Simulation summary

At the r2SCAN level, Ba₂BiO₆Sc (space group R3̄) (+1% equibiaxial strain in (0001)) (remark: without LO-TO splitting) shows a highest zone-center phonon of 695 cm-1. At the r2SCAN+D3(BJ) level, Ca₃Cd₂Se₄Te (space group Cm) (remark: doubtful: it includes the strain energy of another functional's geometry) shows a formation energy of -1.57 eV/atom. At the SCAN level, LaIr (space group R-3m) (remark: doubtful: it includes the strain energy of another functional's geometry) shows a formation energy of -0.73 eV/atom. According to HSE06, Cd2SeTe (space group R3m) (remark: doubtful: it includes the strain energy of another functional's geometry) has a formation energy of -0.65 eV/atom. At the PBE0 level, I₄InNaRb₂ (space group P2/m) (+1.5% biaxial strain in (100), no Poisson relaxation) shows a calculated smallest direct gap of 4.308 eV. According to SevenNet-l3i5 (machine-learned potential), AlGa₂InN₆Sc₂ (space group Pm) has a shear modulus (Hill average) of 69.23 GPa, a Young's modulus (Hill average) of 178.6 GPa, a highest zone-centre vibration of the computed cell of 648.4 cm⁻¹, an energy of mixing from Sc2InGa3N6 and Sc2InAl3N6 in the Pm structure of 2.802 meV/atom, a Poisson's ratio (Hill average) of 0.290 and a longitudinal speed of sound in a polycrystal of 6.341 km/s. According to MACE-MPA-0 (machine-learned potential), Cu₃LaLuSc (space group I4/mmm) has a bulk modulus of 70 GPa. At the LDA level, AuCl₃K₄ (space group Pm3̄m) shows a volume of 29.2 Å³/atom.